crystal; case; method; remark; adsorbed-product state energy with respect to the isolated reactants (with annealing of the surface) [eV]
clean Mo(110); "reaction HBpin → C6H12BO2* + H* (by C-H scission; HBpin = pinacolborane), supercell area of 1.12 nm²"; optB88-vdW//r²SCAN+rVV10; not checked against measurements; -2.16